Computed values

harmonic transition-state theory on rev-vdW-DF2 run on NH₃(a) → NH₂(a) + H(a) on the Ir(211) surface with a preadsorbed fluorine density of 14.6 atoms/nm², cell cross-section 1.09 nm^2 (remark: this method missed its lab check on clean surfaces' barriers; the layer rearranges into a lower form than its reference; the layer rearranges into a higher form than its reference, and a lower one may exist; the layer has a lower arrangement that the search missed; the barrier may be too high, as the path starts above the reactants' lowest state; the surface itself rearranges) finished: log10 of the reverse rate coefficient in s⁻¹ per surface site at 300 °C, for unit coverages of the reacting species = 1.1
harmonic transition-state theory on optB88-vdW//rev-vdW-DF2 run on transfer of one hydrogen atom from SiH₂I₂* to the surface, leaving SiHI₂*, on Co/Si-terminated CoSi(100) at an initial coverage of 20.5 Co* per nm², cell cross-section 1.17 nm^2 (remark: the same calculation in rev-vdW-DF2 missed its lab check on clean surfaces' barriers; an adsorbed state may be short-lived; the saddle is mainly another motion than the bond's breaking; further bonds break past the saddle) finished: log10 of the reverse rate coefficient in s⁻¹ per surface site at 300 °C, for unit coverages of the reacting species = -1.5
harmonic transition-state theory on r²SCAN+rVV10//rev-vdW-DF2 run on iodine loss from adsorbed SiH₃I (SiH₃I* → SiH₃* + I*) on the Ni/Si-terminated NiSi(010) slab with bulk axes b < a < c (remark: the same calculation in rev-vdW-DF2 missed its lab check on barriers; a pose with a barely broken bond is lower; it probably has a faster way to split) finished: log10 of the reverse rate coefficient in s⁻¹ per surface site at 300 °C, for unit coverages of the reacting species = 6.3
harmonic transition-state theory on optB88-vdW//rev-vdW-DF2 run on Ni(tmeda)Cl₂* + AlI₃* → Ni(tmeda)Cl* + AlClI₃* over Al-terminated NiAl(100), tmeda: tetramethylethylenediamine (remark: the same calculation in rev-vdW-DF2 missed its lab check on barriers; an adsorbate has partly split; the barrier may be far too high, as the path may not begin at the reactant's lowest pose; only an estimate, as no saddle converged; further bonds break past the saddle) finished: log10 of the reverse rate coefficient in s⁻¹ per surface site at 300 °C, for unit coverages of the reacting species = 6.7
harmonic transition-state theory on RPBE//rev-vdW-DF2 run on surface reaction *HBr → *Br + *H on the Mo(321) surface already carrying 7.2 bromine atoms per nm², cell cross-section 1.11 nm^2 (remark: the saddle is mainly another motion than the bond's breaking) finished: log10 of the reverse rate coefficient in s⁻¹ per surface site at 300 °C, for unit coverages of the reacting species = -4.6
harmonic transition-state theory on optB88-vdW//rev-vdW-DF2 run on the reaction RuO(CH2CHCHCH2)* → RuO* + CH2CHCHCH2* on Ru(10-15) (remark: the same calculation in rev-vdW-DF2 missed its lab check on barriers) finished: log10 of the reverse rate coefficient in s⁻¹ per surface site at 300 °C, for unit coverages of the reacting species = 5.9
harmonic transition-state theory on r²SCAN+rVV10//rev-vdW-DF2 run on conversion of surface-bound Zn(C₂H₅)₂ and WOF₄ into surface-bound Zn(C₂H₅)₂F and WOF₃ on W(110) (remark: the same calculation in rev-vdW-DF2 missed its lab check on barriers; an adsorbate has partly split; only an estimate, as no saddle converged; further bonds break past the saddle) finished: log10 of the reverse rate coefficient in s⁻¹ per surface site at 300 °C, for unit coverages of the reacting species = -13.0
harmonic transition-state theory on rev-vdW-DF2 run on the reaction Al(CH3CH(CH2)CH3)(MeCp)* → Al(CH3CH(CH2)CH3)* + (MeCp)* on Al-terminated D023-ZrAl3(110) (remark: this method missed its lab check on barriers; no saddle, as the path falls straight to the products) finished: log10 of the reverse rate coefficient in s⁻¹ per surface site at 300 °C, for unit coverages of the reacting species = 10.2
harmonic transition-state theory on r²SCAN+rVV10//rev-vdW-DF2 run on the reaction Ru(chd)(CO)3* → Ru(cyclo[CH2CHCHCHCHCH])(CO)3* + H* on Ru/Si-terminated CsCl-type RuSi(110), chd: 1,3-cyclohexadiene (remark: the same calculation in rev-vdW-DF2 missed its lab check on barriers; an adsorbate's ring lies on the surface, and has nearly left its metal; the barrier may be too low, as DFT didn't follow the whole path; the barrier may be far too high, as the path may not begin at the reactant's lowest pose) finished: log10 of the reverse rate coefficient in s⁻¹ per surface site at 300 °C, for unit coverages of the reacting species = -4.3
harmonic transition-state theory on rev-vdW-DF2 run on the reaction SiH3CH3* → CH3* + SiH3* on Ni-terminated δ-Ni2Si(100) (axes b < a < c) precovered with 2.9 PF3 per nm², 1.05 nm² cell (remark: this method missed its lab check on clean surfaces' barriers; the layer rearranges into a higher form than its reference, and a lower one may exist; the barrier may be too high, as the path starts above the reactants' lowest state) finished: log10 of the reverse rate coefficient in s⁻¹ per surface site at 300 °C, for unit coverages of the reacting species = 1.6
harmonic transition-state theory on RPBE//rev-vdW-DF2 run on reaction Al(C2H5)2(EtCp)* → Al(C2H5)2* + (EtCp)* on Al/Ru-terminated RuAl(110) finished: log10 of the reverse rate coefficient in s⁻¹ per surface site at 300 °C, for unit coverages of the reacting species = 5.3, log10 of the reaction probability per incident gas molecule at 300 °C = -3.0
harmonic transition-state theory on r²SCAN+rVV10//rev-vdW-DF2 run on SiH₄* dissociation into SiH₃* and H* on the Si-terminated (112) surface of tetragonal MoSi₂ with 6.5 preadsorbed I atoms per nm², cell cross-section 1.24 nm^2 (remark: the same calculation in rev-vdW-DF2 missed its lab check on clean surfaces' barriers; the surface itself rearranges; the layer rearranges into a lower form than its reference; the layer has a lower arrangement that the search missed) finished: log10 of the reverse rate coefficient in s⁻¹ per surface site at 300 °C, for unit coverages of the reacting species = 3.9
harmonic transition-state theory on optB88-vdW//rev-vdW-DF2 run on the reaction Ti(cyclo[CCHCHCHCH])(Cp)* → Ti(Cp)* + cyclo[CCHCHCHCH]* on Si/Ti-terminated C54-TiSi2(131) (axes a < b < c) (remark: the same calculation in rev-vdW-DF2 missed its lab check on barriers; the saddle has no imaginary mode on a rigid slab) finished: log10 of the reverse rate coefficient in s⁻¹ per surface site at 300 °C, for unit coverages of the reacting species = 7.1
harmonic transition-state theory on r²SCAN+rVV10//rev-vdW-DF2 run on reaction RhCp(CO)2* + O* → Rh(CO)2* + cyclo[CH(O)CHCHCHCH]* on Rh(211) (remark: the same calculation in rev-vdW-DF2 missed its lab check on barriers; the barrier may be far too high, as the path may not begin at the reactant's lowest pose; the slab's lower magnetic state isn't used) finished: log10 of the reverse rate coefficient in s⁻¹ per surface site at 300 °C, for unit coverages of the reacting species = 3.3
harmonic transition-state theory on r²SCAN+rVV10//rev-vdW-DF2 run on the reaction HfBr4* + SiH3* → HfBr3* + SiH3Br* on Si-terminated HfSi(210) (axes b < c < a) (remark: the same calculation in rev-vdW-DF2 missed its lab check on barriers; close to its periodic image, so may depend on the cell's size) finished: log10 of the reverse rate coefficient in s⁻¹ per surface site at 300 °C, for unit coverages of the reacting species = 2.5
harmonic transition-state theory on rev-vdW-DF2 run on the reaction CoCp2* → Co(cyclo[CCHCHCHCH])(Cp)* + H* on Co(0001) (remark: this method missed its lab check on barriers; an adsorbate's ring lies on the surface, and has nearly left its metal; it probably has a faster way to split) finished: log10 of the reverse rate coefficient in s⁻¹ per surface site at 300 °C, for unit coverages of the reacting species = -3.5
harmonic transition-state theory on rev-vdW-DF2 run on the reaction NH3* + Cl* → NH2* + HCl* on Al-terminated Ni2Al3(10-11) (remark: this method missed its lab check on barriers) finished: log10 of the reverse rate coefficient in s⁻¹ per surface site at 300 °C, for unit coverages of the reacting species = 9.0
harmonic transition-state theory on r²SCAN+rVV10//rev-vdW-DF2 run on cleavage of Si₂H₆* to 2 SiH₃* on Si-terminated Mo₃Si(110) at 3.0 CO nm⁻² precoverage, cell cross-section 1.35 nm^2 (remark: the same calculation in rev-vdW-DF2 missed its lab check on clean surfaces' barriers) finished: log10 of the reverse rate coefficient in s⁻¹ per surface site at 300 °C, for unit coverages of the reacting species = 3.6, log10 of the unblocked reaction probability per gas-surface encounter at 300 °C (no blocking by the layer) = 0.0
harmonic transition-state theory on optB88-vdW//rev-vdW-DF2 run on elementary step MoN(CO)₃* → Mo(CO)₃* + N* over Mo/N-terminated β-Mo₂N(001) (remark: the same calculation in rev-vdW-DF2 missed its lab check on barriers; a ligand is bound by another atom than usual) finished: log10 of the reverse rate coefficient in s⁻¹ per surface site at 300 °C, for unit coverages of the reacting species = 8.1
harmonic transition-state theory on RPBE//rev-vdW-DF2 run on dissociation step *I2 → 2 *I on the (0001) facet of Ti₅Si₃ terminated by both Si and Ti (remark: the program warned about an electronic state; no saddle was found on the path; a reactant or product has no intact minimum) finished: log10 of the reverse rate coefficient in s⁻¹ per surface site at 300 °C, for unit coverages of the reacting species = -11.5
harmonic transition-state theory on RPBE//rev-vdW-DF2 run on cleavage of Si₃H₈* into SiH₃SiH₂SiH₂* + H* on a NbSi₂(101̄2) slab terminated by Si and pre-covered by 3.9 N(CH₃)₂ per nm², cell cross-section 1.53 nm^2 (remark: the layer rearranges into a higher form than its reference, and a lower one may exist; an adsorbate has partly split; an adsorbed state may be short-lived; the surface itself rearranges) finished: log10 of the reverse rate coefficient in s⁻¹ per surface site at 300 °C, for unit coverages of the reacting species = 8.6
harmonic transition-state theory on RPBE//rev-vdW-DF2 run on the reaction SiCl3CH3* → CH3* + SiCl3* on Co/Si-terminated CoSi2(110) (remark: a lower path, on which other bonds change too, may exist) finished: log10 of the reverse rate coefficient in s⁻¹ per surface site at 300 °C, for unit coverages of the reacting species = -6.6, log10 of the reaction probability per incident gas molecule at 300 °C = -25.2
harmonic transition-state theory on r²SCAN+rVV10//rev-vdW-DF2 run on reaction SiH2I2* → SiH2I* + I* on Si-terminated PtSi(011) (axes b < a < c) precovered with 4.4 PF3 per nm², cell cross-section 1.58 nm^2 (remark: the same calculation in rev-vdW-DF2 missed its lab check on clean surfaces' barriers; the layer rearranges into a lower form than its reference; an adsorbed state may be short-lived; the surface itself rearranges; the layer rearranges into a higher form than its reference, and a lower one may exist; the layer has a lower arrangement that the search missed; the search may have missed a lower arrangement of the layer) finished: log10 of the reverse rate coefficient in s⁻¹ per surface site at 300 °C, for unit coverages of the reacting species = 1.2
harmonic transition-state theory on RPBE//rev-vdW-DF2 run on elementary step AlH(CH₃)₂* → AlH(CH₃)* + CH₃* over the Al termination of Al₃Ta(110) in the presence of preadsorbed iodine (5.7 atoms/nm²), cell cross-section 1.4 nm^2 (remark: the layer rearranges into a higher form than its reference, and a lower one may exist; an adsorbed state may be short-lived; only an estimate, as no saddle converged; further bonds break past the saddle) finished: log10 of the reverse rate coefficient in s⁻¹ per surface site at 300 °C, for unit coverages of the reacting species = 10.9
harmonic transition-state theory on r²SCAN+rVV10//rev-vdW-DF2 run on Co(CH₂CHCH₂)(CO)₂* → Co(CO)₂* + CH₂CHCH₂* on Al/Co-terminated CoAl(110) (remark: the same calculation in rev-vdW-DF2 missed its lab check on barriers; a ligand is bound by another atom than usual; the energy of spin polarization is rev-vdW-DF2's; no saddle was found on the path; the slab's lower magnetic state isn't used) finished: log10 of the reverse rate coefficient in s⁻¹ per surface site at 300 °C, for unit coverages of the reacting species = 5.1